r2SCAN predicts that C on N's site next to a vacancy of N in wurtzite AlN in P63mc (in its lowest form at each charge) (remark: its two charges lie on unlike sites or axes; not checked against measurements) has a (2+/+) charge transition level above the VBM of 0.75 eV, a rate of change with pressure of ET − EV for the (+2/+1) level of -34 meV/GPa and a pressure derivative of the (+2/+1) level depth below the conduction-band minimum of 76 meV/GPa. dielectric-dependent range-separated hybrid r2SCAN gives hafnium adatom on free-standing single-layer 1T-PtSe2 (remark: the same atoms are lower as another defect; such values missed their lab check) a (+/0) charge transition level above the VBM of 0.53 eV, a (+/0) charge transition level below the CBM of 1.94 eV and an ε(+1/0) vs. vacuum of -5.91 eV. r2SCAN+rVV10 predicts that Zr substitutional at the Mo site of freestanding single-layer 2H-MoS2 (remark: such values missed their lab check) has a (-/2-) charge transition level above the VBM of 1.69 eV, a (-/2-) charge transition level below the CBM of 0.08 eV and an ε(-1/-2) vs. vacuum of -4.47 eV. DD-RSH-CAM predicts that K on Zn's site in ZnInGaO4 in R3m (remark: a lower state may be missing; the carriers may be the host's own; a charge may not be stable; the host's gap may be too wide; this method missed its lab check) has a (+/0) charge transition level above the VBM of 0.73 eV and a (+/0) charge transition level below the CBM of 3.74 eV. rev-vdW-DF2 gives aluminum ad-atom on a single freestanding sheet of 2H-phase MoSe2 (remark: depends on the cell's size; such values missed their lab check) a (+/0) charge transition level above the VBM of 1.08 eV, a (+/0) charge transition level below the CBM of 0.41 eV and an ε(+1/0) vs. vacuum of -4.45 eV. DD-RSH-CAM gives interstitial C in 1T-HfS2 in P-3m1 (remark: a lower state may be missing; this method missed its lab check) a (4+/3+) charge transition level above the VBM of 0.57 eV, a (4+/3+) charge transition level below the CBM of 1.47 eV, a (3+/+) charge transition level above the VBM of 0.76 eV, a (3+/+) charge transition level below the CBM of 1.29 eV, a (+/0) charge transition level above the VBM of 0.77 eV and a (+/0) charge transition level below the CBM of 1.27 eV. HSE06 predicts that the Si_Se defect in monoclinic As2Se3 (4e site, 2-fold As coordination, ⟨d⟩ = 2.43 Å) (remark: a charge may not be stable) has a (2+/+) charge transition level above the VBM of 0.82 eV, a (2+/+) charge transition level below the CBM of 1.23 eV, a (+/0) charge transition level above the VBM of 0.83 eV, a (+/0) charge transition level below the CBM of 1.23 eV, a (0/-) charge transition level above the VBM of 1.23 eV and a (0/-) charge transition level below the CBM of 0.83 eV. r2SCAN+rVV10 gives substitutional defect Cu_Sn in an unsupported 1T-SnS2 sheet one monolayer thick (remark: the same atoms are lower as another defect; such values missed their lab check) a (2+/+) charge transition level above the VBM of -0.35 eV, a (2+/+) charge transition level below the CBM of 2.31 eV, an ε(+2/+1) vs. vacuum of -7.47 eV, a (+/0) charge transition level above the VBM of 0.40 eV, a (+/0) charge transition level below the CBM of 1.55 eV and an ε(+1/0) vs. vacuum of -6.71 eV. HSE06 gives interstitial H next to interstitial H in BN in F-43m (in its lowest form at each charge) (remark: the pair may not be bound; not checked against measurements) a (2+/0) charge transition level above the VBM of 1.95 eV, a rate of change with pressure of ET − EV for the (+2/0) level of -2 meV/GPa and a pressure derivative of the (+2/0) level depth below the conduction-band minimum of 5 meV/GPa. DD-RSH-CAM predicts that the Cu_i defect in monoclinic Ga2O3 (remark: a lower state may be missing; less sure for a partly filled d or f shell; the host's gap may be too wide; this method missed its lab check) has a (2+/+) charge transition level above the VBM of 3.38 eV and a (2+/+) charge transition level below the CBM of 2.36 eV. rev-vdW-DF2 predicts that the Sn-vacancy defect in suspended monolayer SnS with the puckered, black-phosphorus-like structure (remark: one charge is never the lowest in HSE06 (negative U); such values missed their lab check) has a (0/-) charge transition level above the VBM of 0.47 eV, a (0/-) charge transition level below the CBM of 1.04 eV, an ε(0/-1) vs. vacuum of -4.32 eV, a (-/2-) charge transition level above the VBM of 0.74 eV, a (-/2-) charge transition level below the CBM of 0.76 eV and an ε(-1/-2) vs. vacuum of -4.05 eV. dielectric-dependent range-separated hybrid r2SCAN gives Sn-site Ag in free-standing SnO single layer (remark: the defect holds the carrier little better than the perfect sheet does; such values missed their lab check) a (+/0) charge transition level above the VBM of 0.93 eV, a (+/0) charge transition level below the CBM of 4.69 eV, an ε(+1/0) vs. vacuum of -6.12 eV, a (-/2-) charge transition level above the VBM of 4.99 eV, a (-/2-) charge transition level below the CBM of 0.63 eV and an ε(-1/-2) vs. vacuum of -2.06 eV. HSE06 gives the W_i defect in wurtzite GaN in P63mc (remark: a lower state may be missing; spin-orbit coupling matters here, and is left out; less sure for a partly filled d or f shell; an unsure finite-size correction; the host's gap may be too narrow; this method missed its lab check) a (5+/4+) charge transition level above the VBM of 0.30 eV and a (5+/4+) charge transition level below the CBM of 2.91 eV. HSE06 predicts that interstitial Mo in cubic Y2O3 in Ia-3 (remark: a lower state may be missing; less sure for a partly filled d or f shell; an unsure finite-size correction; the host's gap may be too narrow; this method missed its lab check) has a (6+/5+) charge transition level above the VBM of 0.72 eV and a (6+/5+) charge transition level below the CBM of 4.94 eV. r2SCAN+rVV10 gives one O adatom on unsupported puckered single-layer SnSe (remark: the same atoms are lower as another defect; an unsure charge correction; such values missed their lab check) a (0/2-) charge transition level above the VBM of 0.80 eV, a (0/2-) charge transition level below the CBM of 0.58 eV and an ε(0/-2) vs. vacuum of -3.85 eV. DD-r2SCAN predicts that the B_i defect in m-HfO2 (lowest-energy configuration for each charge state) (remark: not checked against measurements) has a (+/-) charge transition level above the VBM of 5.37 eV, a rate of change with pressure of ET − EV for the (+1/-1) level of -2 meV/GPa and a pressure derivative of the (+1/-1) level depth below the conduction-band minimum of 9 meV/GPa.